DFT-PBEsol run on Co3Ni (Pm-3m), (111) surface, 4.0 Å film finished: mean distance to the nearest neighbour = 2.359 Å, distance between the film's outermost nuclei = 1.951 Å, shortest distance between two atoms = 2.350 Å
DFT-PBEsol run on Ga2In2BAs5(100) (I-4m2), 4.0 Å film finished: ionization potential = 4.69 eV
HSEsol run on ReMoTaS6, two-dimensional (2D) nanosheet finished: electron affinity = 4.50 eV
PBEsol+DMFT run on AgSnMnTe3 (P21/m), (001) surface, 9.3 Å film finished: largest lasting moment of a d shell in the paramagnet = 3.880 μB, largest instantaneous moment of a d shell = 3.983 μB